Simulation summary

At the DFT (PBEsol) level, V_O^× (site 3 of 4) in NbTaP2O10 [P4mm, #99] (28-atom cell, from the pure elements) (remark: doubtful: it includes the strain energy of another functional's geometry) shows a formation enthalpy of 6.9 eV.
At the DFT (PBE) level, V_Pb^× (site 4 of 4) in Pb7S6Se [C2/m, #12] (28-atom cell, from the pure elements) shows a formation enthalpy of 2.3 eV.
At the DFT (PBE) level, C_i^× in Zr4HfCN4 [Cm, #8] (30-atom cell, from the pure elements) shows a formation enthalpy of 4.4 eV.
According to DFT (PBE), V_Ge^× (next to 2 Ge and 2 Sn) in SnSi3Ge4 [Pm, #6] (32-atom cell, from the pure elements) (remark: doubtful) has a formation enthalpy of 0.8 eV.